According to PET-OMAD-S (machine-learned potential), Cs4IF3 (Pm-3m) (remark: doubtful: the cell and its end members may not have kept one structure) has an energy of mixing from CsF and CsI in the Fm-3m structure of 246.2 meV/atom.

According to PBEsol, Cs2 F1 I1 (P4/mmm, #123) (remark: doubtful: the cell and its end members may not have kept one structure) has an energy of mixing from CsF and CsI in the Fm-3m structure of 227.0 meV/atom.